Simulation summary

According to r²SCAN, the (010) surface of Hf3InN (space group Cmcm) has an E_surf of 1.83 J m⁻².

At the r²SCAN level, the (10-14) face of rhombohedral Sc4AgZn3 (space group R-3m) shows an E_surf of 1.60 J m⁻².

At the r²SCAN level, the (102) surface of RbAuSn3 (space group I4mm) shows an E_surf of 0.44 J m⁻².

At the r²SCAN level, the (001) face of tetragonal Fe3Pd2 (space group I4/mmm) shows an E_surf of 1.99 J m⁻².

According to r2SCAN+rVV10, the (112) face of tetragonal LaAgSb2 (space group P4/nmm) has an E_surf of 0.94 J m⁻².

At the r²SCAN level, the (0001) surface of MnAl2Si (space group P63/mmc) shows an E_surf of 1.57 J m⁻².

At the r²SCAN level, the (01-12) surface of Bi15Sc16MoS48 (space group R3) shows an E_surf of 0.39 J m⁻².

According to r²SCAN, the (151) face of orthorhombic ZrGaGe (space group Cmcm) has an E_surf of 1.25 J m⁻².

At the r²SCAN level, the (0001) surface of Zr5Tl2C3 (space group R-3m) shows an E_surf of 1.65 J m⁻².

According to r2SCAN+rVV10, the (111) face of tetragonal CeZrIn6 (space group P4/mmm) has an E_surf of 1.04 J m⁻².

At the r²SCAN level, the (0001) face of hexagonal ZnMoN2 (space group P63mc) shows an E_surf of 2.19 J m⁻².

At the r²SCAN level, the (210) face of cubic Zr6Rh7Ga16 (space group Fm-3m) shows an E_surf of 1.62 J m⁻².

At the r²SCAN level, the (511) face of Aurivillius-phase calcium bismuth tantalate (space group Cmc21) shows an E_surf of 1.08 J m⁻².

At the r2SCAN+rVV10 level, the (22-1) surface of Ag8In7TcTe8Se8 (space group C2) shows an E_surf of 0.43 J m⁻².

At the r²SCAN level, the (101) face of tetragonal AgCuAl2Se4 (space group I-4) shows an E_surf of 0.41 J m⁻².

According to r²SCAN, the (112) face of tetragonal Mg15CrS16 (space group I4/mmm) has an E_surf of 1.09 J m⁻².